DFT results

A neutral As-on-Al antisite (site 1 of 5) in GaAl5As5Sb (space group P3m1) (48-atom cell, from the pure elements) was studied in r²SCAN+D3(BJ), where its defect formation energy equals 2.55 eV.
Within r²SCAN+SOC, neutral Pt on the Cu site (site 2 of 3) in Pt6AuCu5 (space group Immm, no. 71) (36-atom host supercell, chemical potentials taken from the elemental phases) (remark: doubtful: it includes the strain energy of another functional's geometry) is found to have a defect formation energy of 0.21 eV.
Neutral O in an interstitial position in MnAu9Ag2 (space group P4/mmm, no. 123) (24-atom host supercell, chemical potentials taken from the elemental phases) was studied in r2SCAN meta-GGA (remark: not the ground state), where its defect formation energy equals 1.42 eV.
Within DFT (PBEsol), neutral H in an interstitial position in YLuGe2O7 (space group C2, no. 5) (33-atom host supercell, chemical potentials taken from the elemental phases) is found to have a defect formation energy of 1.79 eV.
Measurements on Si (Fd-3m) find a vacancy formation energy of 3.95 eV (single crystal, from unified metal diffusion and crystal growth defect data). A neutral Si vacancy in Si (space group Ia-3) (32-atom cell, from the pure elements) was studied in modified Tersoff (force field), where its defect formation energy equals 1.52 eV.
A neutral vacant N site (site 1 of 2) in In5N2As2Sb (space group Cm, no. 8) (30-atom host supercell, chemical potentials taken from the elemental phases) was studied in HSE06 hybrid DFT (remark: doubtful: it includes the strain energy of another functional's geometry), where its defect formation energy equals 0.77 eV.
Within DFT (PBEsol), a neutral vacant Ti site in Ti2MoRh9 (space group P4/mmm, no. 123) (48-atom host supercell, chemical potentials taken from the elemental phases) is found to have a defect formation energy of 5.00 eV.
Neutral Te on the Zn site (next to 2 S and 2 Te) in Zn3STe2 (space group C222, no. 21) (24-atom host supercell, chemical potentials taken from the elemental phases) was studied in HSE06 hybrid DFT, where its defect formation energy equals 2.43 eV.